{"compound": "stishovite (O₂Si)", "space_group": "No. 136", "system": "arsenic substitutional on silicon, 1 in 8", "method": "r2SCAN+D3(BJ)-ATM", "remark": "doubtful", "M_tot per cell [Bohr magnetons]": 0.500, "largest on-site spin moment [Bohr magnetons]": 0.140}